First-principles data

Crystal; Space group; Method; Remark; Magnetization M [Bohr magnetons per atom]
Al2CaGe2As4; P-3m1; hybrid DFT (HSE06); -; 0.00
IrTe2 (iridium ditelluride); P-1; vdW-DF-cx; -; 0.00
Ca2NaSbO; P4/mmm; r2SCAN+rVV10; -; 0.00
Ti2Sc2PN3; P6_3/mmc; DFT (PBEsol); -; 0.00
MoZrC2; R-3m; DFT (r2SCAN); -; 0.00
PdBi2O4; P4/ncc; DFT (PBEsol); -; 0.00
HgSrBaGe; Imma; DFT (r2SCAN); -; 0.00
Sc3ZnMgSbS8; P2_1/m; hybrid DFT (HSE06); -; 0.00
Ge3SiO8; Cmmm; DFT (PBEsol); -; 0.00
AlPt2O6; P4_2/mnm; DFT (r2SCAN); the magnetic order is undecided; 0.08
CuSbTeSe; P3m1; hybrid DFT (HSE06); -; 0.00
MoCoTeO6; P2_12_12; r2SCAN+U+rVV10; -; 0.00
SnRh2NiCu4O8; P2/m; r2SCAN+U; -; 0.00
Co4Mn5VTi2Ge4; P-42m; DFT (r2SCAN); -; 0.25
Ba3C; P6_3/mcm; r2SCAN+D3; -; 0.00
Nb2V4O9; P-1; r2SCAN+U; -; 0.00
TaZr6N8; Fm-3m; DFT (r2SCAN); -; 0.00
ThYB5; P2_1/c; DFT (r2SCAN); -; 0.00
Zn2SiAs2Se; I-4m2; DFT (r2SCAN); -; 0.00
Ru2Ir; Cmcm; DFT (PBEsol); -; 0.00
GeWO5; I-4; DFT (r2SCAN); -; 0.00
HfCu2O3; Pmmn; r2SCAN+U+rVV10; -; 0.00
Li3Ge; P63/mcm; DFT (r2SCAN); -; 0.00
Sc3SiB5; P-62m; r2SCAN+rVV10; -; 0.00